First-principles data

compound & symmetry & system & functional & remark & result \\
\hline
DyOF & R-3m & - & r2SCAN & - & V/N 13.1 Å^3/atom \\
calcium platinum rhodium oxide (CaPtRh2O6) & C2/m & - & r2SCAN & - & mass density 6.86 g cm⁻³; signed distance to the hull of all other phases (positive above) 52 meV/atom; cohesive energy of the solid 4.90 eV per atom \\
calcium indium nitride (CaIn5N2) & P-3m1 & wavelength: 633, thickness: 10 & r2SCAN+rVV10 & - & b* component in CIE L*a*b* color space 6; CIELAB chroma 6; fraction of incident solar radiation absorbed by a flat surface 25 %; visible light transmission (VLT) at 10 nm film thickness 27 %; hyperbolic window width ΔE 0.13 eV; reflectance contrast between polarisations at 633 nm 18 points \\
lithium copper arsenide (Li4CuAs2) & R3m & - & linear response in PBEsol & - & total EPC strength 0.27 \\
ytterbium cobalt silicide (YbCoSi3) & I4mm & - & phonons alone in r2SCAN, at 300 K & - & electron mean free path λ at 300 K (r2SCAN) 9.7 nm \\
Er-Zn-Ga compound ErZnGa & P6_3mc & - & r2SCAN & 4f moments left out & magnetic moment 0.00 μ_B/atom \\
Ca2AlTaO6 & R-3 & - & r2SCAN & - & formation energy -3.35 eV per atom \\
SbSiTe3 & R-3 & - & r2SCAN & - & electron DOS mass 0.15 mₑ; lowest eigenvalue of the electron effective-mass tensor at the r2SCAN level 0.13 mₑ; maximum eigenvalue of the r2SCAN electron effective mass tensor 0.30 mₑ; energy separation to the next conduction band at the CBM 0.51 eV; m*_DOS,h 0.57 mₑ; smallest principal effective mass of holes 0.28 mₑ \\